We ran HSE06-D3(BJ)//r²SCAN+rVV10 on the reaction SiH3* → SiH3(g) (desorption of a radical) at a surface C atom at a step's edge on stepped (0001) surface of 4H-SiC (bilayer step height), all other surface sites capped by H (a neighbouring C bears H, 2.62 nm² cell) (remark: not checked against measurements) and found that its energy cost of desorption is 3.67 eV.